{"formula": "CsCl-type ruthenium aluminide", "case": "neutral Al vacancy (VAl), 32-atom cell", "xc": "r²SCAN", "electronic density of states near the Fermi level (within about 0.4 eV) [states/eV per atom]": 0.807}
{"formula": "GaBPAs", "sg": "P3m1", "case": "neutral interstitial Ga (Gaᵢ), 36-atom cell", "xc": "r²SCAN", "electronic density of states near the Fermi level (within about 0.4 eV) [states/eV per atom]": 0.114}
{"formula": "Pt₃V", "sg": "Pm3̄m", "case": "neutral H in an interstitial position (Hᵢ), 32-atom cell", "xc": "r²SCAN", "electronic density of states near the Fermi level (within about 0.4 eV) [states/eV per atom]": 0.835, "spin polarisation near the Fermi level [%]": 59.57, "M_tot per cell [Bohr magnetons]": 11.53, "maximum local spin moment [Bohr magnetons]": 1.777}
{"formula": "AlGaTi₂", "sg": "Pmmm", "case": "Ti-site Ta (TaTi), under +1% of biaxial strain in the (001) plane ({100} on the underlying tetragonal axes), 25% Ta", "xc": "GGA-PBEsol", "electronic density of states near the Fermi level (within about 0.4 eV) [states/eV per atom]": 0.705}
{"formula": "cubic CoZrF6", "sg": "Fm-3m", "case": "Sc substituting for Zr, 1 in 4", "xc": "GGA-PBEsol", "electronic density of states near the Fermi level (within about 0.4 eV) [states/eV per atom]": 0.490, "spin polarisation near the Fermi level [%]": -100, "M_tot per cell [Bohr magnetons]": 13, "maximum local spin moment [Bohr magnetons]": 2.699}
{"formula": "HfTi₂CN₂", "sg": "P3̄m1", "case": "Ti-site Bi (BiTi), 1 in 8", "xc": "WC", "electronic density of states near the Fermi level (within about 0.4 eV) [states/eV per atom]": 0.313}
{"formula": "TiGeSi", "sg": "F222", "case": "neutral Ti vacancy (VTi) (next to 6 Ge and 4 Si), 36-atom cell", "xc": "AM05", "electronic density of states near the Fermi level (within about 0.4 eV) [states/eV per atom]": 0.429}
{"formula": "tantalum diboride (TaB₂)", "sg": "Cmmm", "xc": "revPBE", "electronic density of states near the Fermi level (within about 0.4 eV) [states/eV per atom]": 0.334}
{"formula": "ZrHfAl₄C₅", "sg": "R3m", "case": "neutral Hf antisite on the Al site (HfAl) (site 2 of 4), 33-atom cell", "xc": "GGA-PBEsol", "electronic density of states near the Fermi level (within about 0.4 eV) [states/eV per atom]": 0.116}
{"formula": "SnSiGe2", "sg": "Pm", "xc": "PBE+rVV10L", "electronic density of states near the Fermi level (within about 0.4 eV) [states/eV per atom]": 0.074}
{"formula": "6R-CaSi2", "sg": "R-3m", "case": "Ti substituting for Ca, 1 in 8", "xc": "GGA-PBEsol", "electronic density of states near the Fermi level (within about 0.4 eV) [states/eV per atom]": 0.289, "spin polarisation near the Fermi level [%]": 18.07, "M_tot per cell [Bohr magnetons]": 1.306, "maximum local spin moment [Bohr magnetons]": 0.817}
{"formula": "NbTa₃Bi₂Ge₄Sb₂", "sg": "I4mm", "xc": "r²SCAN", "electronic density of states near the Fermi level (within about 0.4 eV) [states/eV per atom]": 0.268}
{"formula": "CuNaAs", "sg": "P6₃/mmc", "case": "neutral Na vacancy (VNa), 24-atom cell", "xc": "GGA-PBE", "remark": "doubtful", "electronic density of states near the Fermi level (within about 0.4 eV) [states/eV per atom]": 0.596}
{"formula": "Ta₅ZrC₆", "sg": "P3̄m1", "case": "neutral C vacancy (VC) (site 2 of 3), 36-atom cell", "xc": "rev-vdW-DF2", "electronic density of states near the Fermi level (within about 0.4 eV) [states/eV per atom]": 0.295}
{"formula": "MoNbN₂", "sg": "P3m1", "xc": "optB88-vdW", "electronic density of states near the Fermi level (within about 0.4 eV) [states/eV per atom]": 0.337}
{"formula": "B1 yttrium monoselenide", "case": "neutral H in an interstitial position (Hᵢ), 32-atom cell", "xc": "LDA", "electronic density of states near the Fermi level (within about 0.4 eV) [states/eV per atom]": 0.504}
{"formula": "In₃PSb₂", "sg": "P3m1", "case": "Sb-site Ge (GeSb) (site 2 of 2), 5.56% Ge", "xc": "GGA-PBEsol", "electronic density of states near the Fermi level (within about 0.4 eV) [states/eV per atom]": 0.099}
{"formula": "Ta3AlC2", "sg": "P63/mmc", "xc": "GGA-PBEsol", "electronic density of states near the Fermi level (within about 0.4 eV) [states/eV per atom]": 0.198}
{"formula": "Al₂Ni", "sg": "I4/mmm", "case": "Al-site Zn (ZnAl), 1 in 18", "xc": "TPSS", "electronic density of states near the Fermi level (within about 0.4 eV) [states/eV per atom]": 0.261}
{"formula": "tantalum diselenide (TaSe₂)", "case": "nanosheet", "xc": "GGA-PBE", "remark": "doubtful", "electronic density of states near the Fermi level (within about 0.4 eV) [states/eV per atom]": 0.476}
{"formula": "ZrHfGe₂S₂", "sg": "P4mm", "case": "Ge-site Si (SiGe), 12.5% Si", "xc": "GGA-PBE", "remark": "doubtful", "electronic density of states near the Fermi level (within about 0.4 eV) [states/eV per atom]": 0.198}
{"formula": "SnLa₃", "sg": "Pm3̄m", "case": "Sn-site Al (AlSn), 1 in 8", "xc": "GGA-PBE", "electronic density of states near the Fermi level (within about 0.4 eV) [states/eV per atom]": 1.191}
{"formula": "Zr₃Hf₅Si₈", "sg": "C2", "xc": "r²SCAN", "electronic density of states near the Fermi level (within about 0.4 eV) [states/eV per atom]": 0.299}
{"formula": "Ni₅Fe₃", "sg": "Amm2", "xc": "GGA-PBEsol", "electronic density of states near the Fermi level (within about 0.4 eV) [states/eV per atom]": 1.070, "spin polarisation near the Fermi level [%]": -47.55, "maximum local spin moment [Bohr magnetons]": 2.477}
{"formula": "zirconium carbosulfide MAX phase", "sg": "P6₃/mmc", "case": "Zr-site Ti (TiZr), 1 in 16", "xc": "GGA-PBEsol", "electronic density of states near the Fermi level (within about 0.4 eV) [states/eV per atom]": 0.229}
{"formula": "AlBiTiScO₆", "sg": "R3", "xc": "optB86b-vdW+U", "electronic density of states near the Fermi level (within about 0.4 eV) [states/eV per atom]": 0.157, "spin polarisation near the Fermi level [%]": 27.71, "maximum local spin moment [Bohr magnetons]": 0.475}
{"formula": "CoAl3", "sg": "Pm-3m", "xc": "LDA", "electronic density of states near the Fermi level (within about 0.4 eV) [states/eV per atom]": 0.406}
{"formula": "Co₇Ti₄Ge₆", "sg": "Im3̄m", "case": "neutral Co antisite on the Ge site (CoGe), 34-atom cell", "xc": "r²SCAN", "electronic density of states near the Fermi level (within about 0.4 eV) [states/eV per atom]": 0.621, "spin polarisation near the Fermi level [%]": 14.55, "M_tot per cell [Bohr magnetons]": 12.57, "maximum local spin moment [Bohr magnetons]": 1.846}
{"formula": "IrNiGe2", "sg": "Pmn21", "case": "(100) surface, 5.4 Å film", "xc": "GGA-PBEsol", "electronic density of states near the Fermi level (within about 0.4 eV) [states/eV per atom]": 0.528}
{"formula": "tantalum mononitride (TaN)", "sg": "P6̄m2", "case": "Ta-site Hf (HfTa), under -2.4% of biaxial strain in the (0001) plane, 25% Hf", "xc": "revPBE", "electronic density of states near the Fermi level (within about 0.4 eV) [states/eV per atom]": 0.325}
{"formula": "PbAu₂P₂", "sg": "Cmcm", "case": "neutral P antisite on the Au site (PAu) (3-fold site), 30-atom cell", "xc": "rev-vdW-DF2", "electronic density of states near the Fermi level (within about 0.4 eV) [states/eV per atom]": 0.314}
{"formula": "NbMo", "sg": "Cmm2", "case": "W substituting for Nb (site 3 of 3), 16.7% W", "xc": "GGA-PBEsol", "electronic density of states near the Fermi level (within about 0.4 eV) [states/eV per atom]": 0.637}